DFT results

Compound & System & Functional & Remark & Result \\
\hline
monoclinic HfO$_{2}$($\bar{1}$11) hydroxylated to 2.3 terminal OH/nm² and 2.3 bridging OH/nm² & reaction O-H* + SiMeCl3 → O-SiMeCl2* + HCl (first ligand exchange), computational cell spanning 1.31 nm^2 & r2SCAN+rVV10 & that state lies past the path's highest saddle & ZPE correction to E$_{ads}$ (before reaction) 0.04 eV \\
α-cristobalite SiO$_{2}$ cut along the (101) plane and hydroxylated to 4.9 Q³ Si–OH groups per nm² & etch step (*NH)SiF3 + HCl(g) → *NH2 + SiClF3(g) (HCl breaking the last Si-N back bond), lateral cell size: 1.63 nm² & r2SCAN+rVV10 & the reference surface relaxed to a lower form & ZPE correction to E$_{ads}$ (before reaction) 0.06 eV; ZPE(separated products) − ZPE(separated reactants) 0.12 eV \\
bare Pt(111) surface & etch step XeF2(g) → F (on 1 Pt) + XeF (on 1 Pt) (XeF2 breaking its Xe-F bond), in-plane supercell area: 1.07 nm2 & r2SCAN+rVV10 & its electronic state is in doubt & zero-point energy correction to the pre-reaction adsorption energy 0 eV; ΔZPE of reaction (separated reactants → product) 0.00 eV \\
a-Si$_{3}$N$_{4}$ (NH$_{2}$ areal density = 4.3 nm⁻², NH areal density = 4.3 nm⁻²) & etch step (*N)3SiF + HF(g) → (*N)2SiF2 + *NH (HF breaking the Si-N back bond, with a neighbouring group of the surface as the proton's relay), Si site, starting coordination 1 F (1.61 Å) + 3 N (1.74, 1.74, 1.75 Å), rupture of the 1.74 Å bond, lateral cell area 1.16 nm² & r2SCAN+rVV10 & a proton is already shared or passed in the adsorbed state; one patch of a glass that a learned potential made; one site of one small amorphous model; the surface is metastable, as it has a lower form & ZPE correction to E$_{ads}$ (before reaction) 0.1 eV \\